Calculated properties

AuPt (P4/mmm) / PET-MAD-S 1.6 (machine-learned potential) (remark: doubtful: it relaxed to a cell whose proportions differ from the given one's by over 8%) / bulk modulus: 172 GPa